Calculated properties

Calculations on the (100) surface plane of TaNbRu2 (P2/m) (4.5 Å film) with r²SCAN yield a theoretical band gap of 0.00 eV.